{"formula": "A-type La₂O₃", "case": "substitutional Fe on the La site (Fe_La), charge 0, spin 5/2, about C3v symmetry", "xc": "r²SCAN on HSE06 geometries", "integrated spin density summed over all Fe sites [electrons]": 4.06, "integrated spin density summed over all La sites [electrons]": 0.04, "integrated spin density summed over all O sites [electrons]": 0.89}
{"formula": "rutile GeO₂", "sg": "P4₂/mnm, No. 136", "case": "substitutional Fe on the Ge site (Fe_Ge), charge -1, spin 5/2, about D2h symmetry", "xc": "r²SCAN on HSE06 geometries", "integrated spin density summed over all Fe sites [electrons]": 4.20, "integrated spin density summed over all Ge sites [electrons]": 0.04, "integrated spin density summed over all O sites [electrons]": 0.76}